Calculated properties

At the MACE-MPA-0 (machine-learned potential) level, BiSn2MgAs (Cmc2_1) shows a volume of 28.1 Å³/atom. At the PET-OMat-S (machine-learned potential) level, BaGa (R-3m) (+3% uniaxial strain along [11-20]) shows a volume of 41.3 Å³/atom. At the HSE level, VSrO2 (C2/m) shows a volume of 12.9 Å³/atom. At the AM05 level, AlInN2 (I-42d) (-1.5% uniaxial strain parallel to [001]) shows a volume of 12.7 Å³/atom.